Simulation summary

Q: What does rev-vdW-DF2 give for Zn3Y intermetallic (space group Pm-3m)?
A: The lowest ω_opt(Γ) (< 0 if imaginary) is 56.03 cm-1.

Q: What does MACE-MPA-0 (machine-learned potential) give for the nickel silicide NiSi2 (space group Fm-3m) (+3.6% biaxial strain in the (111) plane)?
A: The lowest ω_opt(Γ) (< 0 if imaginary) is 227.4 cm-1.

Task: estimate the EAM (force field) result for MgZrNi2 intermetallic (space group Fm-3m) (+0.75% shear strain between [001] and [110]).
Answer: lowest ω_opt(Γ) (< 0 if imaginary) 166.6 cm-1

Q: What does SevenNet-0 (machine-learned potential) give for Pb5Se4Te (space group R-3m) (+2% biaxial strain in the (0001) plane, other dimensions held)?
A: The lowest ω_opt(Γ) (< 0 if imaginary) is 13.66 cm-1.

Q: What does r2SCAN give for the iridium boride IrB (space group P63/mmc)?
A: The lowest ω_opt(Γ) (< 0 if imaginary) is 159.6 cm-1.

Q: What does LDA give for Ba3In2O5Se (space group P4/mmm)?
A: The lowest ω_opt(Γ) (< 0 if imaginary) is 42.03 cm-1.

Q: What does HSE06 give for Mg2TiGa intermetallic (space group P4/mmm)?
A: The lowest ω_opt(Γ) (< 0 if imaginary) is 164.9 cm-1.

Task: estimate the PBEsol result for NbMoAl intermetallic (space group Imma).
Answer: lowest ω_opt(Γ) (< 0 if imaginary) 90.01 cm-1, λep 0.532 and mean free path of electrons at 300 K 3.600 nm

Q: What does HSE06 give for NbWV4 intermetallic (space group F-43m) (on the lattice of MnWV4)?
A: The lowest ω_opt(Γ) (< 0 if imaginary) is 180.5 cm-1.

Q: What does PBEsol give for Pb2SeTe (space group R-3m) (+3% biaxial strain in the (0001) plane, other dimensions held)?
A: The lowest ω_opt(Γ) (< 0 if imaginary) is -27.66 cm-1.

Task: estimate the r2SCAN result for CaAg2Sn (space group Fm-3m).
Answer: lowest ω_opt(Γ) (< 0 if imaginary) 75.24 cm-1

Task: estimate the PBEsol result for Zn3Al (space group Imm2).
Answer: lowest ω_opt(Γ) (< 0 if imaginary) 61.09 cm-1

Q: What does PET-MAD-S 1.6 (machine-learned potential) give for GaB3N4 (space group Pm)?
A: The lowest ω_opt(Γ) (< 0 if imaginary) is 202.4 cm-1.

Task: estimate the PBEsol result for the barium cadmium oxide BaCdO2 (space group R-3m).
Answer: lowest ω_opt(Γ) (< 0 if imaginary) 73.40 cm-1, mean electronic dielectric constant ε∞ 5.306, orientationally averaged refractive index in the long-wavelength limit 2.303 and birefringence (ne − no) -0.099

Task: estimate the HSE06 result for NbMo4 intermetallic (space group R-3m).
Answer: lowest ω_opt(Γ) (< 0 if imaginary) 215.3 cm-1

Task: estimate the HISS result for VNi intermetallic (space group P4/mmm).
Answer: lowest ω_opt(Γ) (< 0 if imaginary) 200.2 cm-1

Q: What does r2SCAN give for Al3NP2 (space group P63mc)?
A: The lowest ω_opt(Γ) (< 0 if imaginary) is 65.01 cm-1.

Task: estimate the PBEsol result for the cesium lanthanum bismuth sulfide Cs2LaBiS4 (space group P2/m) (on the lattice of Rb2LaBiS4).
Answer: lowest ω_opt(Γ) (< 0 if imaginary) 41.84 cm-1, mean electronic dielectric constant ε∞ 6.436 and orientationally averaged refractive index in the long-wavelength limit 2.537

Task: estimate the optB86b-vdW result for hcp Ni.
Answer: lowest ω_opt(Γ) (< 0 if imaginary) 134.4 cm-1

Task: estimate the PBEsol result for Cs3KAuI2Cl (space group Pm) (on the lattice of Cs3RbAuI2Cl).
Answer: lowest ω_opt(Γ) (< 0 if imaginary) 22.80 cm-1, mean electronic dielectric constant ε∞ 3.013 and orientationally averaged refractive index in the long-wavelength limit 1.736

Q: What does HSE06 give for beta-MoB (-0.5% biaxial strain in the (010) plane)?
A: The lowest ω_opt(Γ) (< 0 if imaginary) is 205.9 cm-1.

Q: What does HSE06 give for the magnesium chromium oxide MgCrO4 (space group P21/c) (on the lattice of MgMoO4)?
A: The lowest ω_opt(Γ) (< 0 if imaginary) is 43.97 cm-1.

Q: What does PBEsol give for Al2Tl2SSe3 (space group P3m1) (-2% biaxial strain in the (0001) plane)?
A: The lowest ω_opt(Γ) (< 0 if imaginary) is 30.76 cm-1.

Q: What does rVV10 give for IrOI2 (space group Immm)?
A: The lowest ω_opt(Γ) (< 0 if imaginary) is 46.65 cm-1.

Task: estimate the PET-OMat-S (machine-learned potential) result for NbCuNi6 intermetallic (space group Cmmm) (at 4 GPa).
Answer: lowest ω_opt(Γ) (< 0 if imaginary) 97.66 cm-1

Q: What does PBEsol give for GaAlAsSb (space group P3m1)?
A: The lowest ω_opt(Γ) (< 0 if imaginary) is 48.58 cm-1.

Q: What does PET-OMat-S (machine-learned potential) give for SrMgCu2As2 (space group P-3m1)?
A: The lowest ω_opt(Γ) (< 0 if imaginary) is 64.94 cm-1.

Task: estimate the PBEsol result for BeZnGeTe4 (space group I-4).
Answer: lowest ω_opt(Γ) (< 0 if imaginary) 59.59 cm-1

Q: What does HISS give for the yttrium silver silicide YAg2Si2 (space group I4/mmm)?
A: The lowest ω_opt(Γ) (< 0 if imaginary) is 92.17 cm-1.

Q: What does PBEsol give for α′-Ga2S3 (space group Cc) (-0.5% uniaxial strain along [010])?
A: The lowest ω_opt(Γ) (< 0 if imaginary) is 67.58 cm-1.

Task: estimate the PET-OMAD-S (machine-learned potential) result for TiRuAl2 intermetallic (space group F-43m).
Answer: lowest ω_opt(Γ) (< 0 if imaginary) 162.6 cm-1

Task: estimate the HSE06 result for CoNiGe2Si2 (space group R-3m).
Answer: lowest ω_opt(Γ) (< 0 if imaginary) 93.47 cm-1